r2SCAN ΔSCF on r2SCAN+rVV10 geometries run on bare Co(0001) slab, surface Co atom (bonded to 9 Co, and to C of the adsorbate; 0.1 Å above the adsorbate-free surface's top heavy atom; one of 2 alike) beside the adsorbed product of the step Co(C5H5)(CO)* → Co(C5H5)* + CO* (earlier: CoCp(CO)2 dissociates at its bond to CO), at a coverage of 1.19/nm² (remark: its lab check passed, but had no case like this; its calibration, in a metal, may not carry over; the product may have lower forms; about the mean of a spin-split line) finished: core-level Co 2p3/2 binding energy (from the Fermi level, calibrated to one measured line) = 778.78 eV
r2SCAN ΔSCF on r2SCAN+rVV10 geometries run on bare CoSi2(111), ending in a Si-Co-Si trilayer, surface Co atom (bonded to 7 Si, and to Ti of the adsorbate; 0.7 Å below the adsorbate-free surface's top heavy atom) beside intact adsorbed Ti(OMe)4, coverage 0.91 per nm² (remark: its lab check passed, but had no case like this; its calibration, in a metal, may not carry over) finished: core-level Co 2p3/2 binding energy (from the Fermi level, calibrated to one measured line) = 778.85 eV